Within PBEsol on rescaled r²SCAN geometries, a freestanding (101) thin film (t = 0.59 nm) of MoSi₂ (moly disilicide) [I4/mmm, No. 139] (atomic layers: 6, termination: Si on Mo (both surfaces), as-cut outer layer spacing: 0.99 Å, adsorbate: N (ordered, top surface), coverage: 7.4 atoms/nm²) (remark: not checked against measurements; partly reconstructed from the ideal cut) is found to have a surface binding energy per adsorbed N atom with respect to ½ N₂ (negative if favourable, not ZPE-corrected) of -0.69 eV. Within PBEsol on rescaled r²SCAN geometries, a freestanding (001) thin film (t = 1.11 nm) of NiSi (nickel monosilicide) [Pnma, No. 62] (atomic layers: 16, termination: Si on Ni (both surfaces), as-cut outer layer spacing: 0.59 Å, adsorbate: N (ordered, top surface), coverage: 5.9 atoms/nm²) (remark: not checked against measurements) is found to have a surface binding energy per adsorbed N atom with respect to ½ N₂ (negative if favourable, not ZPE-corrected) of -0.22 eV. Within DFT-PBEsol, a freestanding (111) thin film (t = 0.68 nm) of Pt (platinum) [Fm3̄m, No. 225] (3 atomic planes, ordered array of 7.5 N adatoms per nm² on the upper surface) (remark: not checked against measurements; the adsorbed layer is unstable against desorbing as molecules) is found to have a surface binding energy per adsorbed N atom with respect to ½ N₂ (negative if favourable, not ZPE-corrected) of 0.44 eV. Within DFT-r2SCAN, a free-standing 1.3 nm thick (110) film of Al3Sc [Pm-3m] (9 atomic layers, both faces Al-terminated, with 4.2 N atoms/nm² adsorbed in an ordered layer on the top face) (remark: not checked against measurements) is found to have a surface binding energy per adsorbed N atom with respect to ½ N₂ (negative if favourable, not ZPE-corrected) of -1.35 eV.